First-principles data

r2SCAN on r2SCAN+rVV10 geometries predicts that a Hf atom (bonded to 4 Cl, and to 2 F of the surface) of intact adsorbed HfCl4 on amorphous HfO$_{2}$ with a surface fluorine density of 6.7 nm⁻² (adsorption density 0.84 nm⁻²) (remark: one small patch, and a learned potential made the glass; the surface is metastable, as it has a lower form; a bond of the surface opens) has a Bader charge of Hf (ground state) of 2.50 e, a Bader charge of Hf (with the core hole, counting its charge) of 2.54 e and an adsorbate's gain of Bader electrons with the core hole (which overstates the charge transfer) of 0.19.